DFT results

Q: What does DFT-HSE06 give for Zr2WReS8 (Pmm2) (+1.5% shear, axes [100] and [001])?
A: The calculated band gap is 0.00 eV.

Q: What does HSE06+D3(BJ) give for C18H12N2Se2 (P-1) (P = 2 GPa)?
A: The calculated band gap is 0.00 eV.

Q: What does DFT-HSE06 give for Cd2ScPd3 (P4/mmm)?
A: The calculated band gap is 0.00 eV.

Task: estimate the DFT-HSE06 result for Cs4HClBr2 (P2/m).
Answer: calculated band gap 4.35 eV

Q: What does DFT (LDA) give for ordered Sb2S1.5SeTe0.5 (P3m1)?
A: The calculated band gap is 0.34 eV.

Q: What does DD-r2SCANH give for ordered Mg0.5Cd0.5Se (Amm2) ((100) in-plane biaxial strain of +0.5%)?
A: The calculated band gap is 2.89 eV.

Q: What does M06-SX give for TiSn2NbSe8 (P3m1) ((0001) in-plane biaxial strain of -3%)?
A: The calculated band gap is 0.00 eV.

Q: What does B3LYP give for C10H7P3 (P-1)?
A: The calculated band gap is 2.82 eV.

Q: What does vdW-DF3-opt1 give for Ba2Pt (R-3m)?
A: The calculated band gap is 0.00 eV.

Task: estimate the DFT-HSE06 result for Ru4Rh2NiAl7 (C2/m).
Answer: calculated band gap 0.00 eV

Q: What does DFT-r2SCAN give for Tl5Sn3 (P4/mmm)?
A: The calculated band gap is 0.00 eV.

Task: estimate the DFT-HSE06 result for Rh2CoPtAl4 (R-3m) ((0001) in-plane biaxial strain of +2%).
Answer: calculated band gap 0.00 eV